Computed values

[r2SCAN+rVV10] bare Ru(0001) slab, MoCl5 adsorbed on a full inhibitor layer of acetylacetone (enol) (bound by Hacac → C5H7O2* + ½ H2; 2.5 per nm²), 1.57 nm² supercell (remark: not checked against measurements; it binds more strongly between the inhibitors; the adsorbed precursor is ionized, so this holds only at about one per cell): molecular adsorption energy, E(surface + molecule) − E(surface) − E(molecule) = -2.03 eV
[r2SCAN+rVV10] wurtzite-structure AlN with 33.3% of its cation sites occupied by Gd, film orientation (0001), +3% biaxial strain, Al₃₂Gd₁₆N₄₈ simulation cell, one quasi-random structure (remark: not checked against measurements): a-axis length = 3.450 angstrom, c = 5.083 angstrom
[ωB97M-V//ωB97X-D3(BJ)] the gas-phase dissociative ionization e⁻ + RuBr(CO)4 → Ru(CO)4 + Br⁺ + 2 e⁻ (remark: not checked against measurements): thermodynamic energy threshold E_thr at 0 K = 14.13 eV
[r2SCAN + T-matrix and Boltzmann transport] zinc-blende boron phosphide (F-43m, #216), As atom occupying a B lattice site (AsB), electrically neutral, 1x10^20 defects/cc (remark: this method missed its lab check; rough, as its electronic state depends on the k-points): mean phonon-defect scattering rate τ⁻¹ at 1.5 THz from the force-constant perturbation VK alone = 0.22 ns⁻¹, mean phonon-defect scattering rate τ⁻¹ at 2 THz from the force-constant perturbation VK alone = 0.80 ns⁻¹, mean phonon-defect scattering rate τ⁻¹ at 3 THz from the force-constant perturbation VK alone = 6.7 ns⁻¹, mean phonon-defect scattering rate τ⁻¹ at 4 THz from the force-constant perturbation VK alone = 100 ns⁻¹, mean phonon-defect scattering rate τ⁻¹ at 6 THz from the force-constant perturbation VK alone = 95 ns⁻¹, mean phonon-defect scattering rate τ⁻¹ at 8 THz from the force-constant perturbation VK alone = 110 ns⁻¹
[ωB97X-D3(BJ)] gaseous SiF3(OSiMe3)⁻, doublet, anion of: trifluoro(trimethylsiloxy)silane (remark: the ion is at best metastable): highest Hirshfeld-partitioned spin population at a single F center = 0.11, Hirshfeld spin population on the trimethylsiloxo ligand = 0.05
[r²SCAN] Al impurity at the fcc Rh Σ9 (221)[1-10] symmetric tilt GB, substitutional solute on the Rh site, 1.15 atoms nm⁻²: d_min(Al-Rh) = 2.63 angstrom, Bader charge of the Al solute = 2.13 e, expansion normal to the boundary relative to the clean boundary = 0.00 angstrom
[LAK + Landauer transport] H at the Σ3 (112)[1-10] symmetric tilt grain boundary (coherent twin) in bcc Mo, interstitial, 2.74 solute atoms per nm² (remark: the same calculation in r2SCAN missed its lab check on pure metals' clean boundaries): solute-induced increase in specific grain boundary resistance = 0.017 fΩ m², resistance-area product = 0.684 fΩ m², mean electron reflectivity = 44.1 %, area-normalised Landauer conductance, G/A = 0.6447 ×10¹⁵ S/m²
[ωB97X-D3(BJ)] gaseous Nb(OEt)5⁺, doublet, cation of: pentaethoxoniobium: min. Nb-O distance (centre to ligand) = 1.824 angstrom, maximum Nb–O distance (central atom to ligand) = 2.345 angstrom, smallest oxygen–niobium–oxygen angle = 78 deg, largest ∠O–Nb–O = 179 deg
[rev-vdW-DF2//r2SCAN+rVV10] α-cristobalite SiO2(101) with 4.9 single silanols per nm², reaction O-SiH2(NEt2)* → O-SiH3* + EtN=CHMe (β-hydride elimination; following O-H* + SiH2(NEt2)2 → O-SiH2(NEt2)* + HNEt2; the grafted Si is bonded to one O of the surface), 1.63 nm² cell (remark: not checked against measurements): ΔE_rxn (separated products) = 1.97 eV, ΔEr at the best site identified, products at infinite separation = 1.95 eV, reaction energy with products still adsorbed = 1.25 eV, energy required to desorb the gaseous product = 0.73 eV
[detailed balance with unit sticking on r2SCAN+rVV10//rev-vdW-DF2] SiCl₄* on Co/Si-terminated CoSi₂(110) (remark: the same calculation in rev-vdW-DF2 missed its lab check on binding energies): log10 of the rate constant for desorption in s⁻¹ at 200 °C = 10.9, log10 of the rate constant for desorption in s⁻¹ at 300 °C = 11.6, log10 of the rate constant for desorption in s⁻¹ at 400 °C = 12.1
[r2SCAN+rVV10] (0001)-oriented AlN with NH₂ (θ = 0.75) and NH₃ (θ = 0.25) preadsorbed on separate top Al atoms, plus HF adsorbed at an areal density of 4.0 × 10¹⁴ cm⁻², 1.00 nm² surface cell (remark: the polar slab has an unscreened field): mean QTAIM (Bader) atomic charge of added H bonded to 1 N = 0.39 e, mean H-N bond length for added H bonded to 1 N = 1.023 angstrom
[rev-vdW-DF2//r2SCAN+rVV10] clean (100) surface of TiN, reaction benzotriazole → C6H5N3* (with its ring open), 1.16 nm² supercell (remark: r2SCAN+rVV10 missed its lab check on barriers): activation energy from the adsorbed state = 0.26 eV, apparent barrier (transition state vs. separated reactants) = -1.04 eV
[rev-vdW-DF2] the reaction NiCp(NO)* + H* → Ni(NO)* + CpH* on Al/Ni-terminated NiAl(110) (remark: the saddle is only one stage's, and another may be higher; DFT didn't follow the whole path): Ni-C bond length in the transition state (breaking bond) = 3.58 angstrom, r(C···H) of the newly forming bond in the transition structure = 1.11 angstrom, imaginary frequency of the transition state (magnitude, rigid slab) = 37 cm-1, q_Bader(ads) at the TS = -1.84 e, zero-point energy correction to the forward activation energy = 0.04 eV
[RPBE//rev-vdW-DF2] HCHO on the Si-terminated (110) surface of Mo₅Si₃ (remark: the same calculation in rev-vdW-DF2 missed its lab check on binding energies): free energy of adsorption with harmonic vibrational contributions at 200 °C and 10 Pa = 0.32 eV, free energy of adsorption with harmonic vibrational contributions at 300 °C and 10 Pa = 0.59 eV, free energy of adsorption with harmonic vibrational contributions at 400 °C and 10 Pa = 0.86 eV
[r2SCAN+rVV10] zinc blende Al₀.₈₃Sc₀.₁₇N doped with 8.33% Lu on the cation sites, no applied stress, one SQS realization with cell contents Al₃₆Sc₈Lu₄N₄₈: CN_eff(Al) = 4.0, average bond length of Al = 1.909 angstrom, CN_eff(Sc) = 4.0, average bond length of Sc = 2.069 angstrom, CN_eff(Lu) = 4.0, average bond length of Lu = 2.142 angstrom
[harmonic transition-state theory on rev-vdW-DF2] breakup of surface-bound CH₂CH into surface-bound C₂H₂ and H fragments on (021)-oriented, Si-terminated C49 TiSi₂ (crystal axes chosen so that a < c < b) (remark: this method missed its lab check on barriers): log10 of the rate constant of the forward reaction in s⁻¹ at 200 °C = 6.6, log10 of the rate constant of the forward reaction in s⁻¹ at 300 °C = 7.7, log10 of the rate constant of the forward reaction in s⁻¹ at 400 °C = 8.4, log₁₀(k_−1/s⁻¹), reverse step, per site with θ = 1 for each reacting adsorbate, T = 300 °C = 8.4
[r2SCAN+SOC] Hf4CuSi4 (C2/m), r2SCAN structure, axes b < c < a: Fermi velocity averaged over the Fermi surface = 4.66 ×10⁵ m/s
[binary-encounter-Bethe (BEB) theory on Hartree-Fock orbitals with an ωB97M-V threshold] gaseous CoCl2(OMe2), name: dichloro(dimethyl ether)cobalt (remark: not checked against measurements; Hartree-Fock's electronic state may differ from DFT's): electron collisional ionisation rate coefficient in a Maxwellian plasma with kT_e = 2 eV = 3.2e-16 m³/s, electron collisional ionisation rate coefficient in a Maxwellian plasma with kT_e = 3 eV = 2.8e-15 m³/s, electron collisional ionisation rate coefficient in a Maxwellian plasma with kT_e = 5 eV = 1.9e-14 m³/s, electron collisional ionisation rate coefficient in a Maxwellian plasma with kT_e = 10 eV = 1e-13 m³/s
[r²SCAN] amorphous-phase In₂O₃, O atom (bonded to 3 In; 3.73 Å from the defect) at an O vacancy (charge 0; the missing O was bonded to 3 In; nearest metals In at 1.7 Å, In at 2.1 Å, In at 2.3 Å, In at 3.3 Å and In at 4.0 Å) (remark: not checked against measurements; a learned potential made the glass; the structure isn't a minimum in HSE06; it may ionize in a larger cell; with the core hole its sign may differ): initial-state O 1s core-level shift (CLS) from the mean O binding energy in the defect-free film = -0.48 eV, ΔEB(O 1s, initial state) with respect to the same site in the defect-free cell = -0.08 eV
[r²SCAN] InGaZnO₄ (amorphous, low density, 5.24 g/cm³), O atom (bonded to 2 In, 1 Ga and 1 Zn; 3.86 Å from the defect) at interstitial H (charge -1; as a hydroxyl; nearest metals Zn at 2.5 Å, Ga at 2.7 Å, In at 2.9 Å, Ga at 3.3 Å and Ga at 3.6 Å) (remark: such values missed their lab check; a learned potential made the glass; metals trap two of the electrons, and in HSE06 such forms are almost never as stable as charge +1; includes a lasting rearrangement of the glass): ¹⁷O quadrupolar coupling constant C_Q = -3.15 MHz, EFG asymmetry parameter η = 0.57
[PBE0-D3(BJ)//ωB97X-D3(BJ)] the gas-phase ion-pair formation e⁻ + Nb(NtBu) → Nb⁻ + NtBu⁺ (rearranged) + e⁻ (remark: not checked against measurements; an atom's spin-orbit lowering may be too small): thermodynamic energy threshold E_thr at 0 K = 10.52 eV
[LAK on r2SCAN geometries] indium gallium oxide (amorphous, 3 In per 1 Ga), O atom (bonded to 4 In at 2.12 to 2.28 Å), sample 3, generated by quenching, no defect introduced (remark: such values missed their lab check; a learned potential made the glass): ¹⁷O quadrupolar coupling constant C_Q = -1.89 MHz
[HSE06 on r2SCAN geometries] a-InGaZnO (In:Ga:Zn = 1:2:1), Ga atom (bonded to 5 O at 1.87 to 2.02 Å), sample 4, generated by quenching, no defect introduced (remark: such values missed their lab check; a learned potential made the glass): ⁷¹Ga quadrupole coupling C_Q (eQV_zz/h) = 12.3 MHz
[ωB97X-D3(BJ)] gaseous MoO2Cl(OtBu)⁻, doublet, anion of: (tert-butoxo)chlorodioxomolybdenum: Hirshfeld charge q(Mo) = 0.71 e, q_Hirshfeld of each terminal O on the central Mo = -0.48 e, Hirshfeld charge q(Cl) = -0.39 e, Hirshfeld charge on the tert-butoxide ligand = -0.37 e, Hirshfeld atomic spin population of molybdenum = 0.78, Hirshfeld spin population of each monatomic O ligand on the central Mo = 0.03